[r²SCAN] Au2NiSc (I-4m2) (remark: metallic, and in good metals electrons carry most of the heat): B/G = 2.67, compressional wave velocity = 4.17 km/s, shear-wave speed cs = 2.09 km/s, average speed of sound = 2.34 km/s, Debye temperature = 277 K, κ_min = 0.73 W/m·K
[r²SCAN] Al3Rh2NiZr3 (P-62m): per-atom electron population of the occupied Al(3p) states = 2.3, mean energy of the filled aluminum 3p states measured from the Fermi level = -2.94 eV